{"formula": "ordered Mg0.25Zn0.75Se", "sg": "P-43m", "case": "Pt incorporated on the Mg sublattice (Pt(Mg)), an ordered alloy", "xc": "r²SCAN with HSE06 band edges", "remark": "spin-orbit coupling matters here, and is left out; less sure for a partly filled d or f shell; the host's gap may be too narrow", "trap level Et − Ev (0/+) [eV]": 0.94, "trap depth Ec − Et (0/+) [eV]": 1.69, "trap level Et − Ev (−/0) [eV]": 1.87, "trap depth Ec − Et (−/0) [eV]": 0.77}
{"formula": "the transition state of the gas-phase protolysis WH2Cp2 + CH3C(O)OH → WH(CH3C(O)O)Cp2 + H2", "case": "singlet path", "xc": "ωB97X-D3(BJ)", "W···H separation in the bond undergoing cleavage [Å]": 2.30, "W-H Mayer bond order (breaking bond)": 0.20, "H···O separation in the bond undergoing cleavage [Å]": 1.82, "H-O Mayer bond order (breaking bond)": 0.00, "r_W–O (forming bond) [Å]": 2.77, "Mayer bond order of the developing tungsten–oxygen bond": 0.27}
{"formula": "Si3N4/Al0.25Ga0.75N system (polar Al0.25Ga0.75N orientations)", "case": "Si atom (bonded to 1 H at 1.51 Å and 3 N at 1.68 to 1.78 Å; 2.3 Å from the defect's centre; 2.1 Å into the amorphous Si3N4 from the interface at the metal face (0001) of Al0.25Ga0.75N) at interstitial H (charge +1; 1.8 Å into the amorphous Si3N4 from the interface at the metal face (0001) of Al0.25Ga0.75N) in a stack", "xc": "PBEsol ΔSCF on HSE06 geometries", "remark": "atoms' shifts narrowly missed their lab check; one small model of the interface; includes a wider rearrangement of the stack; a bond of the stack has broken; the frozen core made Si's shifts 12% too large in test molecules", "Si 2p CLS vs. mean BE inside defect-free a-Si3N4 [eV]": -0.77, "Si 2p core-level shift in the initial-state approximation, relative to the average for atoms inside the amorphous Si3N4 in the absence of the defect [eV]": -0.69, "Si 2p final-state shift, referenced to the mean peak position in the interior of the pristine amorphous Si3N4 [eV]": -0.08}
{"formula": "gas-phase conversion of Mo(CH3O)F5 to Mo(CH3O)2F4 via protonolysis by CH3OH with release of HF", "xc": "r²SCAN-D4//ωB97X-D3(BJ)", "remark": "the same calculation in ωB97M-V missed its lab check on activation energies", "singlet TS enthalpy relative to isolated reactants (T = 298 K) [kJ mol⁻¹]": 26.1}
{"formula": "hydroxylated bixbyite In2O3(111), with 3.4 bridging OH per nm²", "case": "surface O atom (bonded to 2 In, and to Hf of the adsorbate; 0.8 Å below the adsorbate-free surface's top heavy atom) beside reacted HfCl4 (split into Cl3Hf (on In and O) and Cl (on In)), coverage 0.56 per nm²", "xc": "HSE06 ΔSCF on r²SCAN+rVV10 geometries", "remark": "its lab check passed, but had no case like this; other products may be lower", "binding energy Eb of the oxygen 1s level with respect to the vacuum level of the surface without adsorbates (calibrated to one measured line) [eV]": 534.33, "O 1s BE shift from the substrate signal [eV]": 0.50}
{"formula": "Ga-Zn-O in the amorphous phase (Ga:Zn at. ratio 1:2)", "case": "O atom (bonded to 1 Ga and 3 Zn; 3.08 Å from the defect) at an O vacancy holding two H (charge 0; as two H on metals; the missing O was bonded to 4 Zn; nearest metals Zn at 1.6 Å, Zn at 1.8 Å, Zn at 2.3 Å, Zn at 2.6 Å and Zn at 3.4 Å)", "xc": "r2SCAN", "remark": "such values missed their lab check; a learned potential made the glass", "¹⁷O quadrupole coupling constant (C_Q) [MHz]": -2.08, "electric-field-gradient (EFG) asymmetry η": 0.79}
{"formula": "wurtzite GaN with Be on 12.5% of the cation sites and Ge on 12.5% of the cation sites", "case": "stress-free, one quasi-random Ga36Be6Ge6N48 cell", "xc": "r²SCAN+rVV10", "Q_Bader(Ga), mean [e]": 1.66, "Q_Bader(Ge), mean [e]": 2.07, "Q_Bader(Be), mean [e]": 1.73, "Q_Bader(N), mean [e]": -1.72}
{"formula": "In-Zn-O in the amorphous phase (In:Zn at. ratio 5:1)", "case": "O atom (neighbours Zn at 2.00 Å (which has 5 O), Zn at 2.02 Å (4 O), Zn at 2.16 Å (5 O), In at 2.18 Å (5 O); 2.75 Å from the defect) at an O vacancy (charge 0; the missing O was bonded to 3 In; nearest metals In at 1.8 Å, In at 1.9 Å, In at 2.2 Å, Zn at 3.4 Å and Zn at 3.5 Å)", "xc": "r²SCAN with half a core hole", "remark": "such values missed their lab check; a learned potential made the glass; it may ionize in a larger cell; includes a lasting rearrangement of the glass", "ΔE_onset (O K-edge XAS, relative to the same atom without the defect) [eV]": -0.81, "O K-edge XAS centroid shift vs. the same atom in the defect-free structure [eV]": -0.07}
{"formula": "free-standing defect-free H-phase MoS2 monolayer with one Li adatom, at 6% biaxial tensile strain", "xc": "HSE06+rVV10 on r²SCAN+rVV10 geometries", "remark": "not checked against measurements; assumes that the spin changes freely", "permeation barrier across the sheet, referenced to the landing site [eV]": 2.67}
{"formula": "wurtzite Al0.67Sc0.33N(0001) sandwiched between short-circuited Ru(0001) electrodes", "case": "8 cation planes thick, ordered alloy with zigzag chains of the rarer cation, hcp Ru strained to fit the film, abrupt single-domain model, with 1/3 N removed for each outermost cation at its top interface", "xc": "LDA on r²SCAN+rVV10 geometries", "remark": "not checked against measurements", "change in mean electron barrier of both interfaces on polarization reversal (Pup − P_down) [eV]": -0.41, "energy asymmetry between the polar states, E(Pup) − E(P_down) [J/m²]": 0.44}
{"formula": "perovskite BaTiO3 with 1 Zn_Ti and 2 Nb_Ti substitutions in 8 formula units", "case": "lowest arrangement found, stress-free, space group Cm", "xc": "r²SCAN+rVV10", "remark": "not checked against measurements", "fraction of O character at the top of the valence band": 0.76, "fraction of Zn character at the top of the valence band": 0.18, "fraction of Ti character at the top of the valence band": 0.05, "fractional contribution of titanium to the conduction band edge": 0.66, "fractional contribution of niobium to the conduction band edge": 0.22, "fractional contribution of oxygen to the conduction band edge": 0.11}
{"formula": "first transition state in the aqueous cleavage of the Si-N bond of Si(OPO(OH)2)(OH)2-NHSiH3 (a cluster model of nitride in phosphoric acid) by HO2⁻ (keeping its O-O bond)", "case": "3 further explicit waters, etchant at 1 mol/L, associative path; at this point: Si-O forms and 2 H transfers", "xc": "B3LYP-D4/C-PCM", "r(Si–N_leaving) [Å]": 1.917, "absolute value of the imaginary frequency [1/cm]": 569, "length of the partially formed Si-O bond [Å]": 1.940, "angle of the bond being formed to the leaving-group bond [degrees]": 178}
{"formula": "near-interfacial V_O defect with one H atom added, a-HfO2 on a-Al2O3", "case": "5.0 Å into the amorphous Al2O3 from interface 1", "xc": "TASK", "remark": "one site in one model; a metastable level in HSE06; the glass itself may hold the carrier; the passivant doesn't stay bonded at the defect; includes a wider rearrangement of the stack; an unsure charge correction; its depth differs with its charge; the same calculation in HSE06 missed its lab check", "(+3/+2) charge transition level above the a-HfO2 VBM [eV]": 5.18}
{"formula": "an O vacancy near the interface of amorphous Al2O3 on monolayer WSe2", "case": "3.8 Å into the amorphous Al2O3 from interface 2, at a site bonded to 3 Al, Fermi level at the VBM of monolayer WSe2, against O2 molecules", "xc": "HISS", "remark": "one site in one model; not converged with the cell's size; a lower structure may be missing; not checked against measurements", "E_f (q = +2) [eV]": 2.39}
{"formula": "an intermediate of the gas-phase ligand exchange Sc(CH3)Br2 + Al(CH3)3 → Sc(CH3)2Br + Al(CH3)2Br", "case": "singlet, with both the old and the new bonds", "xc": "PBE0-D3(BJ)//ωB97X-D3(BJ)", "remark": "not checked against measurements", "enthalpy at 298 K with respect to the infinitely separated reactants [kJ mol⁻¹]": -142.2}
{"formula": "O vacancy with 2 added H atoms near the amorphous La2O3/amorphous HfO2 interface", "case": "0.5 Å into the amorphous HfO2 from interface 1", "xc": "HSE06", "remark": "one site in one model; a metastable level; the glass itself may hold the carrier; this method missed its lab check", "(0/-1) charge transition level above the a-La2O3 VBM [eV]": 4.43, "(-1/-2) charge transition level above the a-La2O3 VBM [eV]": 4.11}
{"formula": "A-lanthanum(III) oxide", "case": "Ge-Si pair (Ge(La)–Si(La)), charge +1, spin 1/2, about C1 symmetry, nucleus: O with 1 Ge at 1.80 Å and 3 La at 2.51 to 2.72 Å, 1.8 Å from the atom with the most spin, mean of 2 alike", "xc": "HSE06", "remark": "this charge is never the stable one", "isotropic ¹⁷O hyperfine constant A_iso [MHz]": -40.2, "electron–nuclear dipolar coupling constant T for ¹⁷O (A∥ = A_iso + 2T) [MHz]": -16.8, "nuclear quadrupole coupling constant of ¹⁷O [MHz]": -5.19, "EFG asymmetry (Vxx − Vyy)/Vzz": 0.18, "Voronoi spin population of the atom [electrons]": 0.097, "net s-electron spin within the atom's projector augmented-wave sphere [electrons]": 0.005}
{"formula": "pristine Mo(110)", "case": "N atom (bonded to 2 C and Hf, and to Mo of the surface) of intact adsorbed HfCp(NMe2)3, coverage 0.89 per nm²", "xc": "RPBE ΔSCF on r²SCAN+rVV10 geometries", "remark": "its lab check passed, but had no case like this; partly dissociated, with a bond stretched by over 18%", "BE(N 1s) relative to the Fermi edge with single-line experimental calibration [eV]": 398.51}
{"formula": "bare Cu2O(111)", "case": "etch step HBr(g) → Br (on 1 Cu) + H (on 1 O), with the surface's Cu-Cu formed, and Cu-Cu parted (HBr splitting its H-Br bond, starting over Cu and O), 1.24 nm² cell", "xc": "r²SCAN+rVV10", "remark": "the surface is metastable, as it has a lower form; charges from the smooth valence density", "overall Bader (AIM) charge on the atoms of gas-phase origin with the products adsorbed on the surface [e]": 0.15}
{"formula": "β-phase Si3N4 (0001) surface with areal densities of 6.0 NH2/nm² and 6.0 NH/nm²", "case": "band of the antisymmetric N-C stretch of CH3 bonded to N (one mode per cell) at the reacting site after the step N-H* + SiMe2(NMe2)2 → N-SiMe2(NMe2)* + HNMe2, 1.5 nm² cell", "xc": "rev-vdW-DF2", "remark": "the product may have lower forms", "average length of the stretching bonds [Å]": 1.457}
{"formula": "RhF6* → RhF5* + F* on Rh(111) precovered with 9.9 H/nm²", "case": "1.01 nm² cell", "xc": "r²SCAN+rVV10//rev-vdW-DF2", "remark": "the same calculation in rev-vdW-DF2 missed its lab check on clean surfaces' barriers; the energy of spin polarization is rev-vdW-DF2's; the slab's lower magnetic state isn't used", "Ea from the adsorbed reactant [eV]": 0.62}
{"formula": "m-hafnium dioxide", "case": "W-vacancy pair (W(Hf)–Va(O)), on the O site with 3 Hf neighbours at a mean 2.08 Å, net spin 1 μB at charge +3 and 2 μB at charge +2", "xc": "HISS", "remark": "the spin is unsure; the pair isn't bound at some charges; this method missed its lab check", "trap level Et − Ev (2+/3+) [eV]": 3.31, "trap depth Ec − Et (2+/3+) [eV]": 3.27}
{"formula": "added carbon atom in amorphous WN", "case": "in one cell, at the highest saddle of the easiest endless path, with nearby atoms W 1.92, N 1.94, W 1.98, W 2.14 Å away, without zero-point energy", "xc": "r2SCAN", "remark": "not checked against measurements; a cell of the glass isn't fully settled; the settled glass's own saddles weren't calculated, which makes the barrier unsure; a most stable site has a host atom moved to another place, and a lower one may have been missed; for H in metallic glasses such barriers are mostly above the measured ones; a learned potential made the glass", "energy barrier to diffusion E_diff [eV]": 3.51}
{"formula": "H loss from CH2C* to give CHC* and H* on the Al-terminated (110) facet of Al3Ti already carrying 10.7 C adatoms per nm²", "case": "1.4 nm² cell", "xc": "RPBE//rev-vdW-DF2", "remark": "the layer has a lower arrangement that the search missed; the surface itself rearranges; counts from the reactant's rearranged layer; may include a further rebuilding of the surface", "difference in gas-referenced transition-state energy between the covered and clean surfaces (covered − clean) [eV]": -1.27}
{"formula": "clean Ge(001)-2×1", "case": "band of the bend of GeH bonded to B and two Ge (mixed with the Ge-B stretch of BH2 bonded to two Ge; skeletal bend at GeH bonded to B and two Ge; the lower in wavenumber of 2 such; one mode per cell) at the reacting site after the step BH3(g) → BH2* + H* (at the two atoms of one dimer (bare Ge and bare Ge)), 2.6 nm² cell", "xc": "rev-vdW-DF2", "remark": "other bonds also changed, which the equation doesn't show; the product may have lower forms", "ν̃_harm [1/cm]": 466}
{"formula": "pristine Ru(0001)", "case": "O atom (bonded to N, and to Ru of the surface) of intact adsorbed Co(CO)3(NO), coverage 0.99 per nm²", "xc": "RPBE ΔSCF on r²SCAN+rVV10 geometries", "remark": "its lab check passed, but had no case like this; partly dissociated, with a bond stretched by over 18%", "BE(O 1s) relative to the Fermi edge with single-line experimental calibration [eV]": 530.65}
{"formula": "gallium(III) nitride (GaN)", "sg": "P63mc", "case": "ordered alloy formed by replacing 1 out of every 8 Ga atoms with Si, wurtzite structure, neutral Ga7SiN8 cell of symmetry P3m1, in tension along [0001], other stresses relaxed", "xc": "r2SCAN", "d_min(Ga–N) at peak stress (neighbor pairs of the unstrained lattice) [Å]": 1.93, "longest Ga-N distance at maximum stress among pairs that are neighbours in the undeformed lattice [Å]": 2.44, "d_min(Si–N) at peak stress (neighbor pairs of the unstrained lattice) [Å]": 1.78, "longest Si-N distance at maximum stress among pairs that are neighbours in the undeformed lattice [Å]": 1.86}
{"formula": "clean GaAs(001)-β2(2×4)", "case": "reaction CBr4(g) → CBr3* + Br* (dissociative adsorption) at the two atoms of one dimer (bare As and bare As), the dimer is a top one, 2.55 nm² cell", "xc": "r²SCAN+rVV10", "remark": "the adsorbed state is at another site", "ΔZPE_ads before reaction [eV]": 0.00}
{"formula": "a Si dangling bond (backed by two Si and one O) with added Cl near the interface of HfSiO4 on Si(001)", "case": "0.7 Å into the Si from interface 1, the upper (001) face of Si against HfSiO4", "xc": "r2SCAN", "remark": "one site in one model; shallow levels aren't counted; a lower structure may be missing", "stable defect charge state q from VBM to CBM of Si [e]": 0.00}
{"formula": "zirconium boride (ZrB2)", "sg": "P6/mmm", "case": "vacancy-mediated K diffusion, on Zr's site, paired with a vacancy of Zr", "xc": "PBEsol on r²SCAN geometries", "remark": "not checked against measurements; activation energies built on it missed their lab check", "Em in the (001) plane [eV]": 5.05, "upper bound on the 3D migration barrier [eV]": 8.37, "highest transition-state energy among the impurity hops, referenced to the ground-state impurity–vacancy complex [eV]": 1.72}
{"formula": "In-Ga-O in the amorphous phase (In:Ga at. ratio 3:1)", "case": "O atom (bonded to 3 In at 2.02 to 2.10 Å), defect-free, quenched sample 6", "xc": "HSE06 on r²SCAN geometries", "remark": "such values missed their lab check; a learned potential made the glass", "¹⁷O quadrupole coupling constant (C_Q) [MHz]": 6.92}
{"formula": "a 6-layer stack of WS2 in AbA BcB AbA CaC AbA BcB stacking", "case": "sites lettered from the bottom, anions in capitals", "xc": "rev-vdW-DF2 with spin-orbit coupling", "remark": "not checked against measurements", "contribution of layer 6 from the bottom to the valence band maximum [%]": 2, "vacuum-aligned CBM at fractional position 0.53 along Γ→K (top-side vacuum reference) [eV]": -4.478, "contribution of layer 1 from the bottom to the conduction band minimum [%]": 3, "contribution of layer 2 from the bottom to the conduction band minimum [%]": 8, "contribution of layer 3 from the bottom to the conduction band minimum [%]": 23, "contribution of layer 4 from the bottom to the conduction band minimum [%]": 42}